When the (110) surface of ZrSiO4 [I41/amd] (9.3 Å film) is calculated with HSE06@PBE, the ionisation energy is 9.08 eV. We ran optB88-vdW on ordered HfS0.5SeTe0.5 [P3m1] and found that its D(E) averaged from about 0.4 eV below to about 0.4 eV above EF is 0.389 states/eV per atom. We ran PET-OMat-S (machine-learned potential) on intermetallic IrPt3 [Pm-3m] and found that its ΔE_mix vs. Fm-3m Pt and Fm-3m Ir is 81.89 meV/atom. When a film with its surfaces parallel to the (10-10) planes of VP (vanadium phosphide) (about 8 Å thick, with S for the outermost P) is calculated with GGA-PBEsol, the work function is 4.39 eV. We ran GGA-PBEsol on Na3Ag2Cl5 (sodium silver chloride) [Immm] and found that its bulk modulus B0 is 36 GPa. We ran HSE06@PBE on the (11-20) face of YLuO3 (yttrium lutetium oxide) [P3m1] (3.6 Å film) and found that its ionisation energy is 5.98 eV. When Ga2AlAsSb2 [Imm2] is calculated with MACE-MPA-0 (machine-learned potential), the bulk modulus B0 is 53 GPa. When the (11-20) 2H-barium manganite surface [P63/mmc] (5.8 Å film) is calculated with GGA-PBE (remark: not the ground state), the γ_surf is 0.70 J m-2.